First-principles data

Q: What does transition-state theory on r2SCAN+rVV10 give for the reaction O-H* + Hf(NEtMe)4 → O-Hf(NEtMe)3* + HNEtMe (Hf(NEtMe)4 = tetrakis(ethylmethylamido)hafnium) at a full inhibitor layer of bis(dimethylamino)dimethylsilane (bound by SiMe2(NMe2)2 + H* → SiC4H12N* + C2H7N; 1.7 per nm²), less one molecule per cell, on a-HfO₂ (6.7 OH/nm²) (1.19 nm² cell, gas at 10 Pa) (remark: not checked against measurements; one patch of a glass that a learned potential made; other bonds change too; with estimated vibrations)?
A: The log kb (base 10, backward reaction, s⁻¹) at 250 °C is 13.0 and the log10 of the reaction probability at 250 °C is 0.0.

Task: estimate the HSE result for Ru on Al's site in alpha-Al2O3 [R-3c] (net spin 1 μB at charge -4 and 0 μB at charge -5) (remark: one charge is never the lowest (negative U); an unsure charge correction; such barriers missed their lab check, and real ones can be far lower).
Answer: electron capture barrier Eb (classical, CCD, initial charge state q = -4) 0.10 eV and Marcus activation energy for electron capture by the defect in charge state -4 0.10 eV

Q: What does RPBE//rev-vdW-DF2 give for cyclo[CCCHCHCHCH] adsorbed on Si-terminated tetragonal WSi2(112) (remark: the same calculation in rev-vdW-DF2 missed its lab check)?
A: The formation energy with CH₄(g) and H₂(g) as reference states is 7.74 eV.

Task: estimate the ωB97M-V//ωB97X-D3(BJ) result for the gas-phase dissociation SiCl3(SH)⁻ → SiCl3⁻ + SH (remark: not checked against measurements).
Answer: energy change on dissociation at 0 K 1.45 eV